Computed values

Calculations on trigonal GeSSe (P3m1, #156) with LAK (remark: doubtful: it includes the strain energy of another functional's geometry) yield a formation energy per atom of -0.10 eV per atom.

With PBE, we obtain for rhombohedral Fe3Pb4Ru (R3, #146) (in the RuFe3Sn4 lattice) an electronic density of states near the Fermi level (within about 0.2 eV) of 1.056 states/eV per atom, a near-EF spin polarization of -57.76 % and a highest spin magnetic moment among all atomic sites of 1.987 Bohr magnetons.

With PBE, we obtain for trigonal AsCaMn2P (P3m1, #156) a formation energy per atom of -0.69 eV per atom.

Calculations on tetragonal CoMoRuTi3 (P4mm, #99) with PBE yield a formation energy per atom of -0.41 eV per atom.